Computed values

compound & case & method & net spin on all the B atoms [electrons] & net spin on all the Be atoms [electrons] & net spin on all the N atoms [electrons] \\
\hline
h-boron nitride & beryllium–beryllium complex (Be_B–Be_B), defect charge -1, spin quantum number S = 1/2, quasi-C2 symmetry, lattice fixed at experiment & HSE & 0.02 & 0.04 & 0.94 \\